Calculated properties

formula & symmetry & system & method & result & experimental value \\
\hline
BaPbHgO$_{2}$I$_{2}$ & Cm & - & PBEsol & V/N 27 A^3/atom & - \\
LuInO$_{3}$ & R3c & - & HSE06 & theoretical density 8.477 g/cm3; mean NN distance 2.140 angstrom; a-axis lattice constant 5.570 angstrom; c lattice constant 14.78 angstrom; mean distance between the indium site and the 6 closest atoms 2.199 angstrom & LuInO3 (P63cm): density 8.3 g/cm³ \\
Nb$_{4}$WCr$_{3}$N$_{4}$ & Amm2 & +1% [100] uniaxial strain & PBEsol & V/N 11 A^3/atom & - \\
La$_{4}$Ta$_{2}$O$_{11}$ & P-1 & - & GW (G0W0 from r2SCAN) & computed minimum vertical band gap 4.931 eV & - \\
RuI3 & P63/mcm & +4.5% shear strain between [0001] and [1-100] & vdW-DF3-opt2 & DOS near E$_{F}$ (about ±0.2 eV) 0.977 states/eV per atom & - \\
Sr$_{6}$CSCl$_{6}$ & P4/mmm & - & r2SCAN0 & computed minimum vertical band gap 0.614 eV & - \\
HfTa$_{2}$VC$_{3}$ & R3m & under biaxial strain of -1% in the (0001) plane & BEEF-vdW & DOS near E$_{F}$ (about ±0.2 eV) 0.734 states/eV per atom; strain-induced change in total energy 3.294 meV atom⁻¹; average in-plane stress (σ$_{xx}$ + σ$_{yy}$)/2 (tensile > 0) -4.475 GPa & - \\
ScVFe$_{2}$C & P4/mmm & - & r²SCAN & computed band-gap energy 0.0 eV & - \\